DFT results

According to rev-vdW-DF2, the Si-terminated Mo3Si(110) slab with Ir substituted at one Si site 3.2 Å below the surface has a height of the iridium atom over the uppermost atoms of the pristine surface of -3.19 angstrom, an off-center displacement of Ir of 0.04 angstrom, a nearest-neighbor Ir–Mo distance of 2.68 angstrom, an atoms-in-molecules (AIM) charge of iridium of -1.20 e and a largest shift in a host atom's position of 0.06 angstrom.
At the r2SCAN ΔSCF level, an O atom (neighbours Zn at 1.97 Å (which has 4 O), Zn at 2.01 Å (4 O), Zn at 2.01 Å (4 O), Zn at 2.10 Å (4 O); 2.02 Å from the defect) at an O vacancy (charge +2; the missing O was bonded to 4 Zn; nearest metals Zn at 1.9 Å, Zn at 2.0 Å, Zn at 2.1 Å, Zn at 2.9 Å and Zn at 3.3 Å) in amorphous In-Zn oxide (In:Zn = 1:5) (remark: not checked against measurements; a learned potential made the glass; without the cell's charged background, about 0.2 eV higher per unit of positive charge) shows an oxygen 1s core-level binding energy minus its mean value in the film without defects of 0.45 eV.
According to r2SCAN+rVV10, a C atom (bonded to H, 2 C and Hf; one of 7 alike) of intact adsorbed Hf(MeCp)2Me(OMe) on bare Mo(110) (coverage 0.65 per nm²) (remark: partly dissociated, with a bond stretched by over 18%; at best metastable, as a reacted form is lower) has a C–H bond length of 1.08 angstrom, a minimum C–C bond length of 1.39 angstrom, a length of the longest carbon–carbon bond of 1.43 angstrom, a C–Hf bond length of 2.55 angstrom and a vertical position with respect to the top non-H surface atom prior to adsorption of 3.5 angstrom.
According to rev-vdW-DF2, Hf(CH3O)(MeCp)2(CH3)(NH) adsorbed on Hf/N-terminated HfN(100) (remark: this method missed its lab check; some starts fell apart, so it may be short-lived) has a reaction energy of formation from solid hafnium and the gases CH4, H2O, NH3 and H2 of 8.64 eV.
According to DD-PBE0 on HSE06 geometries, Ta_Zr–Y_Zr in monoclinic zirconia (charge +1, spin 1/2, about C1 symmetry, nucleus: Ta with 7 O at 1.91 to 2.23 Å, part of the defect, 3.71 Å from the atom with the most spin) (remark: transition-metal guests' couplings missed their lab check; the PAW potential made test molecules' isotropic parts too large; the isotropic part lacks core polarization) has a ¹⁸¹Ta isotropic hyperfine constant a of -3.06 MHz.
At the RPBE//rev-vdW-DF2 level, H2 adsorbed on Ir(211) already carrying 9.1 O adatoms per square nanometre (surface cell area 1.09 nm²) (remark: the same calculation in rev-vdW-DF2 missed its lab check on clean surfaces; a pose with a barely broken bond is lower; an adsorbed state may be short-lived; the layer has a lower arrangement that the search missed; the search may have missed a lower arrangement of the layer) shows a chemisorption or physisorption energy (negative if bound) of 0.02 eV.
At the r2SCAN molecular dynamics level, one impact of a neutral 25 eV Ne atom on restructured amorphous Si3N4 with fluorine and NH (normal incidence, impact parameter 1.77 Å to H (0.7 Å above the top) and 1.30 Å to N (at the top), slab at 0 K, depths below the host's highest atom, negative above it) (remark: one trajectory, not a mean; a learned potential made the glass) shows a change in potential energy ΔU at t = 0.8 fs of 0.01 eV, a change in potential energy ΔU at t = 5 fs of 0.11 eV, a change in potential energy ΔU at t = 9.3 fs of 0.95 eV, a change in potential energy ΔU at t = 13.7 fs of 4.15 eV, a change in potential energy ΔU at t = 18.6 fs of 7.64 eV and a change in potential energy ΔU at t = 23.5 fs of 12.88 eV.
According to HSE, the Sc_Sn defect in rutile tin dioxide (charge 0, spin 1/2, about Cs symmetry, nucleus: Sc with 6 O at 2.02 to 2.26 Å, part of the defect, 2.26 Å from the atom with the most spin) (remark: not checked against measurements) has an e²qQ/h of ⁴⁵Sc of -21.3 MHz and an asymmetry parameter η of 0.09.